DFT results

[DFT-r2SCAN] amorphous In-Ga-O with In:Ga = 1:5, O atom (bonded to 1 In and 2 Ga; 3.84 Å from the defect) at an O vacancy (charge 0; the missing O was bonded to 3 Ga; nearest metals Ga at 1.5 Å, Ga at 1.7 Å, Ga at 1.9 Å, Ga at 3.6 Å and Ga at 3.6 Å) (remark: such values missed their lab check; a learned potential made the glass): quadrupole coupling C_Q of ¹⁷O = 4.92 MHz, field-gradient asymmetry η = 0.48